First-principles data

We ran DD-r²SCAN on a substitutional Au impurity at the Hf site in monoclinic HfO₂ (P2₁/c, no. 14) (total magnetization (μB): 1 for q = +2, 0 for q = +1) (remark: such values missed their lab check) and found that its effective mode energy in charge state +2, one-dimensional +2/+1 configuration coordinate is 27 meV, its relaxation energy in charge state +1, from the equilibrium geometry of charge state +2 is 1.26 eV, its S (q = +1, from the q = +2 geometry) is 36, its effective mode energy in charge state +1, one-dimensional +2/+1 configuration coordinate is 30 meV and its 0 K emission peak width (FWHM) for capture of a CBM electron by the +2 charge state is 0.53 eV.